Computed values

compound & system & method & remark & result \\
\hline
missing O atom at the (100) 180° domain wall of ferroelectric orthorhombic HfO2 (space group Pca2₁) & defect of charge 0 at the 4-coordinated O site (0.25, 0.25, 0.25) in paraelectric parent coordinates, one per 51 Å² of wall, tetragonal pattern unreversed, polar layers unshifted, oxygen staying within its cation tetrahedron as the wall advances & r²SCAN+rVV10 & not checked against measurements; the fixed cell favours places midway through a step; depends on the cell's width & easier-direction activation barrier for a domain-wall step across the defect 0.271 eV; activation energy for the domain wall to step through the defect (harder direction) 0.308 eV; overall energy barrier for the domain wall to pass the defect, easier direction 0.360 eV; highest overall energy barrier for domain-wall motion past the defect in the harder direction 0.408 eV \\
one Ti atom on a free-standing octahedral (1T) HfS2 monolayer missing one S atom from its upper face & - & r²SCAN+rVV10 & this method missed its lab check; may not be converged & transition-state energy relative to the isolated atom, for passage through the sheet -1.71 eV; transition-state energy for passing through the sheet, relative to bulk Ti 3.16 eV; relative energy of the pass-through transition state (zero: adatom on pristine sheet) 2.39 eV \\
sapphire (Al2O3) & (Si_Al–N_O) defect complex, charge 0, atom: N with 1 Si at 1.72 Å and 3 Al at 1.86 to 1.96 Å, part of the defect & PBEsol ΔSCF on r²SCAN geometries & such values missed their lab check & N 1s core-level binding energy shift relative to substitutional N on the O site in charge state -1 1.19 eV \\
ZrCp(NMe2)3 adsorbed on bare cubic TaN(100), distorted & molecularly adsorbed at 0.65 per nm² & rev-vdW-DF2 & the same calculation in r2SCAN+rVV10 missed its lab check; the thin slab distorts; the surface is metastable, as it has a lower form & adsorption energy E_ads (negative = exothermic) -3.20 eV \\